First-principles data

At the G0W0@ωB97X-D3(BJ)//ωB97X-D3(BJ) level, gaseous NiF(acac) (name: (acetylacetonato)fluoronickel) (remark: not checked against measurements) shows a binding energy of occupied level 37 (counted from the highest, with levels of like energy grouped) of 19.9 eV, a binding energy of occupied level 38 (counted from the highest, with levels of like energy grouped) of 23.2 eV, a binding energy of occupied level 39 (counted from the highest, with levels of like energy grouped) of 24.5 eV, a binding energy of occupied level 40 (counted from the highest, with levels of like energy grouped) of 25.3 eV, a binding energy of occupied level 41 (counted from the highest, with levels of like energy grouped) of 32.0 eV and a binding energy of occupied level 42 (counted from the highest, with levels of like energy grouped) of 32.8 eV.